formula	space group	system	method	remark	result
the aqueous cleavage of the Ga-P bond of Ga(OH)2(H2O)-PH2 (a cluster model of GaP) by water	-	6 further explicit waters, in pure water, hydrolysis	ωB97M-V/C-PCM//B3LYP-D4	this method missed its lab check; in ωB97M-V/SMD it lies below a neighboring minimum, so is no barrier from that side; includes the metal's uptake of water; the metal may hold too few waters	Gibbs energy of the Ga–P cleavage transition state (TS2) at 25 °C measured from the reactants at infinite separation -1.9 kJ mol⁻¹
gas-phase dissociative electron attachment e⁻ + CuCl(vtms) → Cu(vtms)⁻ (as loosely held pieces) + Cl	-	vtms: vinyltrimethylsilane	B2GP-PLYP-D3(BJ)//ωB97X-D3(BJ)	not checked against measurements	reaction threshold energy from thermochemistry at 0 K 4.27 eV
intermetallic RhAl	No. 221	freestanding (111) thin film (t = 1.12 nm), 13 atomic layers, both faces Al-terminated, 300 K, current along [1-21]	r2SCAN	not checked against measurements	ballistic conductance per unit width G/W 8.40 G₀/nm; Sharvin conductance per unit cross section G<sub>Sh</sub>/A 0.583 ×10¹⁵ S/m²; (G<sub>bal</sub>/A)/(G<sub>bal</sub>/A)_bulk 1.37; electrical conductivity normalized to the bulk value for the same constant relaxation time 0.953
wurtzite GaN doped with 8.33% Lu on the cation sites	-	stress-free, one quasi-random Ga44Lu4N48 cell	r2SCAN	not checked against measurements	unit-cell dimension a 3.228 Å; c 5.216 Å
O-doped InAs (F-43m, 6.6×10²⁰ cm⁻³, 3.7% of As sites substituted)	-	periodic array of neutral dopants, at the undoped r2SCAN+rVV10 lattice, no spin-orbit coupling	HSE06 on r2SCAN geometries	not checked against measurements	computed E<sub>g</sub> (undoped host) 0.399 eV
(211) twin boundary of C54-structured TiSi<sub>2</sub>	-	with a the shortest axis and c the longest	PBEsol + Landauer transport	the same calculation in r2SCAN missed its lab check on pure metals' clean boundaries	areal resistance 2.41 fΩ m²; mean electron reflectance 61.2 %; ballistic Landauer conductance per unit area 0.2543 ×10¹⁵ S/m²
β-ZrF<sub>4</sub>(100) slab	-	ligand transfer F* + Sn(acac)2 → acac* + SnF(acac), which hands acac to a top Zr atom (originally bonded to 6 F), 1.54 nm² cell	r2SCAN+rVV10	-	new oxygen–zirconium bond length in the product 2.12 Å
Os	No. 194	(10-10) top surface, current along [-12-10], single crystal with fully diffuse surfaces	r2SCAN + a Boltzmann size-effect model	-	film resistivity ρ at t = 5 nm, T = 295 K 12.9 micro-ohm cm; film resistivity ρ at t = 10 nm, T = 295 K 10.9 micro-ohm cm; film resistivity ρ at t = 20 nm, T = 295 K 9.66 micro-ohm cm